Calculations on the (001) surface plane of lanthanum silver arsenide La2AgAs in #63 (8.8 Å film) with HSE06 yield a near-Fermi-level density of states (DOS, window half-width ≈ 0.2 eV) of 0.527 states/eV per atom.

With PBEsol+DMFT, we obtain for a Ni_Co center in full-Heusler MnCo2Ge (1 in 16) a max. long-lived d moment (PM state) of 3.380 μB and a max. d-shell μ_inst of 3.563 μB.

Calculations on the (11-20) surface plane of V2CS in #166 (7.6 Å film) with HSE06 yield a theoretical bandgap energy of 0.00 eV.

With HSE06, we obtain for CoCuC8N12 in #65 (remark: not the ground state; doubtful: the run may have ended in a false, metastable or unconverged electronic or spin state) a maximum local spin moment of 0.924 μB.

With LDA, we obtain for a Co_Ni center in zirconium nickel silicide ZrNi2Si2 in #139 (1 in 10) a near-Fermi-level density of states (DOS, window half-width ≈ 0.4 eV) of 0.630 states/eV per atom, a spin polarization ratio near the Fermi energy of -1.61 %, a M_tot per cell of 0.656 μB and a maximum local spin moment of 0.339 μB.

With LDA, we obtain for a P_Te center in copper nickel zinc telluride Cu2NiZnTe4 in #121 (1 in 16) (remark: doubtful: it includes the strain energy of another functional's geometry) an energy of substitution of 0.50 eV.

Calculations on the (10-11) surface plane of lithium cobalt germanide LiCo6Ge6 in #191 (3.7 Å film) with SOGGA (remark: doubtful: it includes the strain energy of another functional's geometry) yield an E_surf of 1.87 J m⁻².

Calculations on KNaLiAu3P2 in R3m with PBEsol yield an E_form of -0.41 eV/atom.